Calculated properties

Q: What does r²SCAN give for a Ga atom (bonded to 4 O; 3.47 Å from the defect) at an O vacancy (charge 0; the missing O was bonded to 1 In, 1 Ga and 1 Zn; nearest metals Ga at 1.6 Å, Zn at 1.6 Å, In at 1.9 Å, Ga at 3.5 Å and Ga at 3.6 Å) in amorphous InGaZnO4 (cooled at 3 K/ps) (remark: not checked against measurements; a learned potential made the glass; with the core hole its sign may differ)?
A: The initial-state chemical shift of the Ga 1s binding energy from its mean in the defect-free film is -0.12 eV and the initial-state Ga 1s core-level binding energy shift relative to the same atom in the defect-free structure is -0.09 eV.

Task: estimate the binary-encounter-Bethe (BEB) theory on G0W0 levels//ωB97X-D3(BJ) result for gaseous MoOI2 (name: diiodooxomolybdenum) (remark: not checked against measurements).
Answer: total electron impact ionisation cross-section at 10 eV 0.122 Å², total electron impact ionisation cross-section at 12 eV 1.63 Å², total electron impact ionisation cross-section at 15 eV 4.66 Å², total electron impact ionisation cross-section at 20 eV 8.87 Å², total electron impact ionisation cross-section at 30 eV 13.8 Å² and total electron impact ionisation cross-section at 50 eV 16.8 Å²

Task: estimate the r²SCAN result for the (Al_{Si} + Si_{N}) complex in beta-silicon nitride in P6₃/m (on the N site with 3 Si neighbours at a mean 1.73 Å, net spin 0 μB at charge +2 and 1 μB at charge +1) (remark: it has rearranged away from the named sites; one charge is never the lowest (negative U); such barriers missed their lab check, and real ones can be far lower).
Answer: Marcus barrier height for electron trapping at the defect with charge +2 0.85 eV, ΔEb for hole capture, q = +1 (classical, from potential energy curves along the configuration coordinate) 0.04 eV and non-radiative hole-capture barrier by Marcus theory, starting from charge state +1 0.02 eV

Task: estimate the r²SCAN result for a Zn atom (bonded to 4 O at 1.89 to 2.03 Å) in amorphous mixed oxide of indium, gallium and zinc in the atomic proportions 3:1:1 (defect-free, quenched sample 6) (remark: such values missed their lab check; a learned potential made the glass).
Answer: electric quadrupole interaction constant C_Q(⁶⁷Zn) 28.0 MHz and quadrupole asymmetry parameter η 0.85

Q: What does r²SCAN+rVV10 give for the reaction Ge-H* + InMe3 → Ge-InMe2* + CH4 (ligand exchange on a hydrogen-ended surface) on H-ended Ge(111), one H bonded to each top-layer Ge atom (1.25 nm² cell) (remark: not checked against measurements)?
A: The activation energy from the adsorbed state is 0.89 eV, the transition-state energy relative to the separated reactants is 0.46 eV, the reverse activation energy from the adsorbed products is 2.09 eV and the ΔE‡_overall, largest rise from any state to a subsequent one, desorption step included is 0.89 eV.

Task: estimate the GGA-PBEsol result for rocksalt CaO with 1 Ca replaced by Zn in a supercell of 16 formula units (stress-free, space group Im-3m) (remark: not checked against measurements; functionals give different space groups).
Answer: ω_min of the optical phonons at Γ (32-atom cell, nonanalytic term excluded) 27 cm^-1 and ω_max(Γ) (optical modes, 32-atom cell, no LO-TO splitting) 474 cm^-1

Q: What does HSE06 on r²SCAN geometries give for an O atom (bonded to 1 Ga and 2 Zn at 1.83 to 1.90 Å) in Ga-Zn-O in the amorphous phase (Ga:Zn at. ratio 1:2) (defect-free, quenched sample 6) (remark: such values missed their lab check; a learned potential made the glass)?
A: The C_Q (e²qQ/h) of ¹⁷O is 4.64 MHz.

Q: What does r²SCAN give for a Ga atom (bonded to 4 O; 3.89 Å from the defect) (the lower in coupling of 2 such) at an O vacancy holding one H (charge +1; as H on metal; the missing O was bonded to 1 In and 2 Zn; nearest metals Zn at 1.9 Å, Zn at 1.9 Å, In at 2.8 Å, Ga at 3.2 Å and Ga at 3.4 Å) in amorphous mixed oxide of indium, gallium and zinc in the atomic proportions 1:1:2 (remark: such values missed their lab check; a learned potential made the glass; the sign means little, as η is near 1)?
A: The nuclear quadrupole coupling constant C_Q of ⁷¹Ga is -18.3 MHz and the quadrupole asymmetry parameter η is 0.93.

Task: estimate the rev-vdW-DF2 result for SiH4 adsorbed on Ni-terminated δ-Ni2Si(100) (axes b < a < c) precovered with 2.9 PF3 per nm² (1.05 nm² cell).
Answer: shortest Si–Ni bond length between adsorbate and surface 2.29 Å, shortest H–Ni bond length between adsorbate and surface 1.55 Å and longest Si–H bond in the adsorbed species 1.79 Å

Task: estimate the HSE06 on r²SCAN geometries result for an O atom (bonded to 4 Zn; 3.97 Å from the defect) at an O vacancy with one H 2.7 Å away (charge -1; as H on metal; the missing O was bonded to 2 In and 2 Zn; the metals nearest to the vacant site are In at 1.7 Å, Zn at 1.9 Å, In at 2.0 Å, Zn at 2.7 Å and Ga at 3.6 Å) in amorphous mixed oxide of indium, gallium and zinc in the atomic proportions 5:1:6 (remark: such values missed their lab check; a learned potential made the glass; it may ionize in a larger cell; metals trap two of the electrons, and in HSE06 such forms are almost never as stable as charge +1).
Answer: C_Q (e²qQ/h) of ¹⁷O 2.47 MHz

Q: What does transition-state theory on rev-vdW-DF2//r²SCAN+rVV10 give for the reaction O-GeH3* + H2O → O-GeH2(OH)* + H2 (co-reactant's ligand exchange; following O-H* + Ge2H6 → O-GeH3* + GeH4; the grafted Ge is bonded to one O of the surface; GeH3 = germyl) on α-cristobalite SiO2(101) with 4.9 single silanols per nm² (1.63 nm² cell) (remark: r2SCAN+rVV10 missed its lab check on barriers)?
A: The decadic logarithm of the rate of passage over the barrier (s⁻¹ per empty site) starting from gas at 1 Torr and 100 °C is -13.0, the decadic logarithm of the rate of passage over the barrier (s⁻¹ per empty site) starting from gas at 1 Torr and 200 °C is -10.3, the decadic logarithm of the rate of passage over the barrier (s⁻¹ per empty site) starting from gas at 1 Torr and 300 °C is -8.6, the decadic logarithm of the rate of passage over the barrier (s⁻¹ per empty site) starting from gas at 1 Torr and 400 °C is -7.3, the log10(k/s⁻¹) from the adsorbed state at 100 °C is -10.6 and the log10(k/s⁻¹) from the adsorbed state at 200 °C is -6.2.

Task: estimate the r²SCAN result for an extra O atom in amorphous W2N (in one cell, at the most stable site, with nearby atoms W 2.09, W 2.16, W 2.22, W 2.25 Å away) (remark: a most stable site has a host atom moved to another place, and a lower one may have been missed; a learned potential made the glass).
Answer: partial charge on oxygen from Bader analysis -1.21 e, approximate partial volume of O 1.9 Å³ and maximum host-atom displacement d_max (found for nitrogen) 2.82 Å

Task: estimate the PBEsol on r²SCAN geometries result for Ag migration by the vacancy mechanism in NbC in Fm-3m (on C's site, paired with a vacancy of C) (remark: not checked against measurements; the ideal crystal is unstable in this method).
Answer: impurity–vacancy binding energy (positive if attractive) 0.01 eV

Task: estimate the r²SCAN result for an O atom (bonded to 2 In and 2 Zn; 2.97 Å from the defect) at an O vacancy holding one H (charge +1; as H on metal; the missing O was bonded to 4 In; nearest metals In at 2.1 Å, In at 2.2 Å, In at 2.4 Å, In at 2.7 Å and Zn at 3.0 Å) in amorphous mixed oxide of indium, gallium and zinc in the atomic proportions 2:1:3 (remark: not checked against measurements; a learned potential made the glass; without the cell's charged background, about 0.2 eV higher per unit of positive charge; with the core hole its sign may differ).
Answer: initial-state chemical shift of the O 1s binding energy from its mean in the defect-free film 0.17 eV and initial-state O 1s core-level binding energy shift relative to the same atom in the defect-free structure 0.12 eV

Task: estimate the HSE06 ΔSCF result for an O atom (bonded to 3 Zr at 2.02 to 2.12 Å; 2.7 Å from the defect's centre; 4.3 Å into the amorphous ZrO2 from the interface) at an O vacancy (charge +1; spin moment 1 μB; 5.6 Å into the amorphous ZrO2 from the interface) in a stack of amorphous ZrO2 on amorphous Al2O3 (remark: atoms' shifts narrowly missed their lab check; one small model of the interface; the mean of any spin-split line; includes a wider rearrangement of the stack).
Answer: O 1s BE shift vs. the same atom without the defect 0.17 eV

Q: What does a mean-field microkinetic model on RPBE//rev-vdW-DF2 (worse than guessing on published processes) give for thermal ALD of TiSi2 on Si/Ti-terminated C54-TiSi2(131) (axes a < b < c) from TiF4, then SiH3CH3 (doses: 10 Pa for 2 s then 100 Pa for 10 s, with 5 s purges) (remark: this model missed its lab check; some by-products' volatility is assumed; saturation is unsure, as dense layers rebuild the surface; no growth of TiSi2, with solid C favoured; that may be false, as this functional puts deposition too far uphill)?
A: The net growth per cycle of silicon at a deposition temperature of 400 °C is 0.034 atoms/nm² and the net growth per cycle of titanium at a deposition temperature of 400 °C is 0.017 atoms/nm².

Task: estimate the r²SCAN+rVV10 result for the ligand transfer O* + SOCl2 → O-SOCl* + Cl*, which hands Cl to a top Sc atom (originally bonded to 5 O) on (111)-oriented bixbyite Sc₂O₃ with a clean surface (1.67 nm² cell).
Answer: change in zero-point energy from the adsorbed state to the transition state -0.01 eV, zero-point energy correction to the transition-state energy, relative to the separated reactants 0.01 eV and zero-point correction to the adsorption energy before reaction 0.02 eV

Q: What does r²SCAN ΔSCF give for an O atom (neighbours Ga at 1.81 Å (which has 4 O), Ga at 1.92 Å (5 O), In at 2.22 Å (5 O); 3.31 Å from the defect) at an O vacancy holding one H (charge -1; as H on metal; the missing O was bonded to 3 In and 1 Ga; nearest metals Ga at 1.5 Å, In at 2.4 Å, In at 2.4 Å, In at 2.5 Å and Ga at 3.6 Å) in In-Ga-O in the amorphous phase (In:Ga at. ratio 1:1) (remark: not checked against measurements; a learned potential made the glass; it may ionize in a larger cell; metals trap two of the electrons, and in HSE06 such forms are almost never as stable as charge +1; without the cell's charged background, about 0.2 eV higher per unit of positive charge)?
A: The O 1s core-level binding energy shift relative to the O average in the defect-free film is -0.79 eV.

Task: estimate the r²SCAN+rVV10 result for a single Pt adatom at a close-packed step on the Nb(110) surface (remark: this method missed its lab check on barriers; the slab's magnetism may be an artefact).
Answer: hopping activation energy along the base of the step 0.544 eV

Q: What does HSE give for interstitial H in non-crystalline In-Nb oxide of metal ratio In:Nb = 5:1 (mean over 3 sites with 1 In + 1 Nb around the hydroxyl's O, Fermi level at the conduction band minimum, against ½H2) (remark: a learned potential made the glass; not checked against measurements; single trapped electrons weren't searched, and may be lower in hybrids)?
A: The formation energy in charge state +1 is -0.51 eV.

Q: What does LAK on r²SCAN+rVV10 geometries give for heavily P-doped γ-InSe (R3m), [P] = 3.4×10²⁰ cm⁻³ (2% of Se sites) (bulk layered crystal, periodic array of neutral dopants, site beside 3 In (in its layer's lower half, along z), at the undoped r2SCAN+rVV10 lattice, site symmetry 3m, no spin-orbit coupling) (remark: not checked against measurements; another form is close in energy, and other methods may prefer it)?
A: The doping-induced shift of the lowest sublevel of the split valence band edge is -0.493 eV, the SW of the lowest VBM sublevel is 8 %, the doping-induced shift of the second-lowest VBM-derived level is 0.096 eV and the spectral weight (SW) of the second lowest of the levels split from the top of the valence band is 91 %.

Q: What does HSE06 on r²SCAN geometries give for an O atom (bonded to 2 In and 1 Ga; 2.37 Å from the defect) at interstitial H (charge -1; as H on metal; nearest metals Ga at 1.7 Å, In at 2.0 Å, Ga at 2.6 Å, In at 3.6 Å and Ga at 3.7 Å) in In-Ga-O in the amorphous phase (In:Ga at. ratio 3:1) (remark: such values missed their lab check; a learned potential made the glass; usually not the lowest form at this charge)?
A: The C_Q (e²qQ/h) of ¹⁷O is 6.02 MHz.

Q: What does r²SCAN give for the (F_{O} + Zr_{La}) complex in hexagonal lanthanum oxide (charge 0, on the O site with 6 La at 2.73 Å)?
A: The net atomic charge from Bader analysis for one O atom 2.0 Å from the center of the defect is -1.38 e, the net atomic charge from Bader analysis for one O atom 2.1 Å from the center of the defect is -1.39 e, the net atomic charge from Bader analysis for one O atom 2.5 Å from the center of the defect is -1.43 e, the net atomic charge from Bader analysis for one La atom 3.0 Å from the center of the defect is 2.10 e, the average net Bader charge of 2 lanthanum atoms at a distance of 3.1 Å from the defect centre is 2.09 e and the net atomic charge from Bader analysis for one O atom 3.3 Å from the center of the defect is -1.37 e.

Task: estimate the r²SCAN+rVV10 result for the reaction Nb-O + NH3 → Nb-NH2 + H-O of one molecule with one Nb-O bond in non-crystalline Nb₂O₅ (at one 2.01 Å bond picked as typical, with the attacked Nb bonded to 5 O, and the leaving O to 3 Nb at angles of 105° and 124° to the bond, in the product) (remark: a learned potential made the glass; other bonds change too).
Answer: Nb–O distance (attacked atom to leaving atom) 4.07 Å, distance between the attacked Nb and the N of the molecule 2.16 Å, separation of the migrating hydrogen from the molecule-derived nitrogen 2.98 Å and distance d(O–H) between the leaving and transferred atoms 0.97 Å

Q: What does RPBE//r²SCAN+rVV10 give for the reaction Ga* + Cl* + CF3COOH(g) → Ga(CF3COO)* + HCl(g) at a top Ga atom (originally bonded to 3 N and 2 Cl) on Cl-covered GaN(0001) having three Cl atoms for each four uppermost Ga (1.05 nm² cell) (remark: not checked against measurements; the polar slab has an unscreened field)?
A: The ΔE_uptake of the ligand is 0.12 eV.

Task: estimate the rev-vdW-DF2 result for solid Os(tfac)2(CO)2 (molecular crystal, space group P-1, 2 formula units per primitive cell, hypothetical packing copied from the Ru analogue, an ordered model of a disordered crystal) (remark: this method missed its lab check on differences between like compounds; melting and decomposition are ignored; this method overstates metal-organics' vapor pressures, on average over tenfold; this functional's sublimation energies depend on the pseudopotentials).
Answer: log10 vapour pressure (Pa) at 25 °C -0.3, log10 vapour pressure (Pa) at 75 °C 2.2, log10 vapour pressure (Pa) at 125 °C 4.1 and equilibrium sublimation temperature at p = 1 Torr 346 K

Q: What does ωB97M-V//r²SCAN+rVV10 give for the reaction O-H* + Mn(EtCp)2 → O-Mn(EtCp)* + EtCpH (first ligand exchange) on hydroxylated monoclinic HfO₂(-111) with 2.3×10¹⁴ cm⁻² terminal and 2.3×10¹⁴ cm⁻² bridging OH groups (1.31 nm² cell) (remark: r2SCAN+rVV10 missed its lab check on barriers; a lower path may exist; crowded by its periodic images; the gas's spin state is unsure)?
A: The transition-state energy relative to the separated reactants is -0.98 eV.

Q: What does r²SCAN give for vacancy-compensated Lu-doped ZrO₂ in the antipolar Pbca structure, 6.25% Lu on cation sites, 1.56% V_O on O sites (clamped to the polar phase's (001) plane at +2% biaxial strain, in its own lowest orientation, one quasi-random Zr30Lu2O63 cell) (remark: not checked against measurements)?
A: The shortest lattice parameter of the pseudocubic cell is 4.981 Å, the intermediate axis length of the pseudocubic unit cell is 5.184 Å and the longest edge of the pseudocubic cell is 5.395 Å.

Q: What does r²SCAN with half a core hole give for an O atom (neighbours Ga at 1.82 Å (which has 4 O), Ga at 1.97 Å (5 O), Ga at 2.11 Å (5 O), Ga at 2.24 Å (5 O)) in amorphous Ga-Zn oxide (Ga:Zn = 2:1) (defect-free, quenched sample 5, 1 eV broadening, energy scale calibrated to ZnO's measured peak) (remark: not checked against measurements; a learned potential made the glass)?
A: The X-ray absorption cross-section σ at O K-edge peak 1 of 2 is 0.91 Mb and the σ_peak (O K-edge, 2nd of 2 peaks) is 1.34 Mb.

Task: estimate the r²SCAN on PBEsol geometries result for randomly distributed O interstitials in TiAl (titanium aluminide) in P4/mmm (5.9 per 100 lattice sites).
Answer: N(EF) 0.69 states/(eV atom)

Q: What does DD-r²SCAN give for the Os_{Mg} defect in rock-salt magnesium oxide (net spin 1 μB at charge +1 and 0 μB at charge 0)?
A: The (+/0) level relative to the valence band maximum is 4.64 eV and the (+/0) level's depth below the conduction band minimum is 3.98 eV.

Task: estimate the binary-encounter-Bethe (BEB) theory on G0W0 levels//ωB97X-D3(BJ) result for gaseous Sc(SMe)3 (name: tris(methanethiolato)scandium) (remark: not checked against measurements).
Answer: total electron impact ionisation cross-section at 70 eV 25.9 Å², total electron impact ionisation cross-section at 100 eV 24.4 Å², total electron impact ionisation cross-section at 200 eV 18.5 Å², total electron impact ionisation cross-section at 500 eV 10.5 Å² and total electron impact ionisation cross-section at 1000 eV 6.29 Å²